Computed values

Within HSE06+D3, GeH3Cl (Cmc21) is found to have a volume of 16 Å³/atom.
Within r2SCAN meta-GGA, ScVH₄ (P4/mmm) is found to have a volume of 8 Å³/atom.
Within r2SCAN meta-GGA, Zr₂IBr₂Cl₃ (Amm2) is found to have a volume of 34 Å³/atom.
YRhPtSi₂ (P4/nmm) was studied in r2SCAN meta-GGA, where its volume equals 17 Å³/atom.
Within r2SCAN meta-GGA, Mn₆Ir₂N (P4/mmm) is found to have a volume of 13 Å³/atom.
CsKCl₂ (Fm3̄m) was studied in r²SCAN0, where its volume equals 32 Å³/atom.
Within r²SCAN+U, Rb3Fe2O6 (Pm) is found to have a volume of 18 Å³/atom.
Within r2SCAN meta-GGA, RbKTlGa₂ (I4/mmm) is found to have a volume of 31 Å³/atom.